amorphous HfO2 with 6.7×10¹⁴ OH/cm², reaction O-H* + MoCl5 → O-MoCl4* + HCl at a full inhibitor layer of butylphosphonic acid (bound by BuPO3H2 + OH* → PC4H10O3* + H2O; 3.3 per nm²), supercell area of 1.19 nm² by optB88-vdW//r²SCAN+rVV10 (remark: not checked against measurements; a higher saddle may lie on the way; an unconfirmed saddle; one patch of a glass that a learned potential made) → apparent activation energy relative to the separated reactants 0.16 eV, activation energy from the adsorbed state 0.93 eV, change in transition-state energy on inhibition, inhibited minus uninhibited, most favourable site on each surface 2.05 eV
Pt(111) (clean surface), reaction [C2H3O2]* + HfCl4 → Cl* + [C2H3O2]HfCl3* at a full inhibitor layer of acetic acid (bound by AcOH → C2H3O2* + ½ H2; 7.2 per nm²), cell footprint 1.67 nm², gas pressure set to 10 Pa by transition-state theory on r²SCAN+rVV10 (remark: not checked against measurements; an inhibitor lifts off the surface, over an unknown barrier; an unconfirmed saddle; includes a rearrangement of the surface; with estimated vibrations) → base-10 logarithm of the reverse rate coefficient in s⁻¹ at 250 °C 2.7, log10(r_fwd / s⁻¹) per site at 250 °C, reverse reaction neglected 4.0
diffusion of the Si self-interstitial along the (103)[010] symmetric tilt grain boundary in C11b MoSi2 by PBEsol (remark: not checked against measurements) → defect formation energy at the boundary minus that of the same defect in bulk MoSi2 -0.75 eV
orthorhombic antipolar HfO2 (space group No. 61, Pbca) containing cerium on 6.25% of its cation sites, epitaxially strained to the (001) plane of the polar phase at -3% biaxial strain, in its own lowest-energy orientation, single Hf30Ce2O64 SQS by LDA (remark: not checked against measurements) → relative energy with respect to the ferroelectric Pca2_1 film -88.8 meV per formula unit
InGaZnO4 in P2/m, silicon-lithium pair (Si_Ga–Li_Zn), Ga and Zn ordered in rows, charge +1, spin 1/2, about C1 symmetry, nucleus: Li with 4 O at 1.92 to 2.11 Å, part of the defect, 2.02 Å from the atom with the most spin by HSE06 → contact hyperfine coupling to the lithium-7 nucleus -3.02 MHz, dipolar HFCC A_dip of ⁷Li (A∥ = A_iso + 2A_dip) 2.56 MHz, quadrupole coupling constant χ(⁷Li) 0.14 MHz, integrated spin magnetization in the atom's Voronoi volume -0.005 electrons, PAW-sphere p spin population of the atom -0.001 electrons
cleavage of the Si–O bond by aqueous HF2⁻ in the Si(OSiH3)3-OH cluster model of SiO2, explicit solvation by 3 further H2O, 1 mol dm⁻³ etchant, by an associative mechanism by LC-ωPBE-D3(BJ)/SMD//B3LYP-D4 (remark: this method missed its lab check) → free energy of the pre-reaction complex with respect to the isolated reactants at 25 °C 27.2 kJ mol⁻¹, first transition-state Gibbs energy referenced to infinitely separated reactants (silicon–fluorine bond formation and 2 hydrogen transfers, 25 °C) 57.3 kJ mol⁻¹, relative Gibbs energy of intermediate 1 (adduct, 25 °C, separated reactants = 0) 39.5 kJ mol⁻¹, G(TS2, 2 H transfers) − G(separated reactants) at 25 °C 50.6 kJ mol⁻¹, relative Gibbs energy of the adduct INT2 (25 °C, separated reactants as zero) 41.2 kJ mol⁻¹, free energy of the third transition state (Si-O bond breaking) with respect to the isolated reactants at 25 °C 55.9 kJ mol⁻¹
W(110) (clean surface), reaction Si(OH)(OtBu)3 → Si(OtBu)3* + OH* (Si(OH)(OtBu)3 = tris(tert-butoxy)(hydroxy)silane), supercell area of 1.13 nm² by r²SCAN+rVV10 (remark: this method missed its lab check on barriers; crowded by its periodic images; the saddle may be that of another motion) → apparent activation energy relative to the separated reactants -1.96 eV, greatest barrier out of a local minimum on the reaction path 0.17 eV
amorphous SiCN:H dielectric whose H atomic fraction is 39% (represented by Si36N22C28H54), reaction Si-C + CH3OH → Si-OCH3 + H-C of one molecule with one Si-C bond, for one representative 1.89 Å Si–C bond, attacked Si coordinated by 3 N and 1 C, leaving C by 2 H and 2 Si, at 107°, 110° and 115° to the breaking bond by r²SCAN on r²SCAN+rVV10 geometries (remark: barely checked against measurements; the glass is a bond-switching model; probably about 0.2 eV too low, to judge by coupled cluster on molecules) → ΔE‡ (relative to the separated gas molecule and glass) 2.96 eV, barrier to reaction from the molecule's energetically most favourable state beside the bond 3.23 eV